First-principles data

We ran rVV10 on monoclinic Mo₃S₂SeTe₃ (Cm) (at 2 GPa) and found that its calculated band gap is 0.53 eV.
When tetragonal V₂Sn (I4/mmm) (-1% biaxial strain in the (100) plane) is calculated with GAM, the calculated band gap is 0.00 eV.
When monoclinic Ag₂In₂SeSTe₂ (C2) is calculated with evGW@r2SCAN, the calculated band gap is 0.95 eV.
When rhombohedral BeZnSeTe (R3m) (+4.5% uniaxial strain along [1-100]) is calculated with PBEsol+D3, the calculated band gap is 1.06 eV.